DFT results

Formula & Symmetry & System & Theory & Result \\
\hline
Cu$_2$InAlO$_4$ & P2/m, monoclinic & - & LDA+U & calculated band gap 1.37 eV \\
Nb$_4$CN$_3$ & Imm2, orthorhombic & +2.4% axial strain in the [010] direction & MACE-MPA-0 (machine-learned potential) & V/N 11.2 Å3/atom \\